| Compound | Space group | Case | Functional | Result |
|---|---|---|---|---|
| Cd1 Pb3 Zr5 | #193 | - | DFT-r2SCAN | lattice constant a 8.878 Å; lattice constant c 5.999 Å; density 9.652 g/cm³; mean distance to the nearest neighbour 2.966 Å; mean distance from Cd to its 8 nearest neighbours 2.933 Å |
| Au2 Ba6 Pt1 Zn1 | #146 | - | DFT-r2SCAN | lattice constant a 8.171 Å; lattice constant c 22.06 Å |
| Bi3InSe6 | Cm | Ge substituting for Bi (site 1 of 3), 1 in 9 | r²SCAN+D3(BJ) | lattice constant a 7.037 Å; lattice constant b 4.069 Å; lattice constant c 19.46 Å; mean distance from the doped site to its 6 nearest neighbours 2.853 Å; change in volume per atom -1.483 % |
| Pd3 Te4 | #141 | Cu substitutional on Pd (CuPd) (4-fold site), 1 in 12 | DFT-r2SCAN | lattice constant a 7.936 Å; lattice constant c 11.26 Å; mean distance from the doped site to its 4 nearest neighbours 2.578 Å; change in volume per atom -0.361 % |